| Formula | System | Theory | Result |
|---|---|---|---|
| initially bare Mo(110), then modified (added H: 1.2 per nm²) | recoil ejection of MoH from the surface, kick along the outward normal to the group MoH as a whole with ligands that it shared with its neighbours, which has 10 Mo-Mo and 2 H-Mo bonds to the surface and whose Mo lies 1.11 Å below the highest atom, 0.84 nm² cell at 0 K, one trajectory after a recoil of 7.852 eV, the departing fragment being the kicked atoms with any ligands that hung on them, less any that have broken away | r²SCAN molecular dynamics | restoring (binding) force on the ejecting fragment at 13.99 fs 2.88 eV/Å; restoring (binding) force on the ejecting fragment at 27.19 fs 2.21 eV/Å; restoring (binding) force on the ejecting fragment at 44.79 fs 2.35 eV/Å; restoring (binding) force on the ejecting fragment at 62.39 fs 2.48 eV/Å; restoring (binding) force on the ejecting fragment at 82.19 fs 1.61 eV/Å; restoring (binding) force on the ejecting fragment at 108.59 fs 0.82 eV/Å |
| monoclinic HfO₂(1̄11) with a hydroxylated surface of 2.3 μ1-OH and 2.3 bridging OH per nm², in which 4.6 OH per nm² were replaced by F | recoil ejection of Hf from the surface, kick along the outward normal to the Hf atom, which has 5 Hf-O and 2 Hf-F bonds to the surface and lies 1.19 Å below the highest atom, 1.31 nm² cell at 0 K, one trajectory after a recoil of 22.85 eV, the departing fragment being the kicked atoms with any ligands that hung on them, less any that have broken away | r²SCAN molecular dynamics | restoring (binding) force on the ejecting fragment at 134.2 fs 2.11 eV/Å; restoring (binding) force on the ejecting fragment at 172.46 fs -2.99 eV/Å; restoring (binding) force on the ejecting fragment at 203.73 fs 1.52 eV/Å; restoring (binding) force on the ejecting fragment at 240.24 fs 8.46 eV/Å |